Calculated properties

We ran DFT-r2SCAN on ordered Cs₁.₅Rb₀.₅CdH₄ in P3̄m1, No. 164 and found that its Cs 5p orbital occupancy per atom is 6.0, its DOS-weighted average of E − E_VBM over occupied Cs 5p states is -7.84 eV, its Rb 4p orbital occupancy per atom is 6.0, its DOS-weighted average of E − E_VBM over occupied Rb 4p states is -10.29 eV, its Cd 4d orbital occupancy per atom is 10 and its DOS-weighted average of E − E_VBM over occupied Cd 4d states is -6.64 eV. We ran DFT-r2SCAN on Nb₂O₉P₂ in Cmce, No. 64 and found that its average atomic basin volume of niobium from Bader analysis is 10.2 Å3, its average atomic basin volume of phosphorus from Bader analysis is 2.8 Å3 and its average atomic basin volume of oxygen from Bader analysis is 15.0 Å3.